HSE06 gives monoclinic ordered Ba0.5Ca0.5N2 (space group No. 5) a density of states within about 0.4 eV of the Fermi level of 0.364 states/eV per atom.
r2SCAN predicts that V3Nb (space group P4/mmm) (on the lattice of V3W) has a resistivity times mean free path, ρλ (in the basal plane) of 4.067 10⁻¹⁶ Ω m² and a resistivity times mean free path, ρλ (along c) of 3.622 10⁻¹⁶ Ω m².